YCr₄Cm₃O₁₂ [Pm] / hybrid DFT (HSE06) / calculated band gap Eg: 4.30 eV
CsNdS₂ [R-3m] / hybrid DFT (HSE06) (remark: 4f levels left out) / calculated band gap Eg: 3.00 eV